1. amorphous SiO2, one NO molecule, at one cell's bottleneck, in a ring of 9 Si and 9 O atoms, centred 2.25 Å from the nearest atom of the undisturbed glass, closest contact O to O 2.51 Å: rev-vdW-DF2 on r2SCAN+rVV10 geometries (remark: not checked against measurements; a learned potential made the glass; the search can miss sites where the gas takes an electron or reacts) percolation barrier for permeation through the glass, measured from the free gas 0.82 eV, diffusion activation energy ED (maximum along the most favourable pathway through the glass, measured from the most stable site) 1.14 eV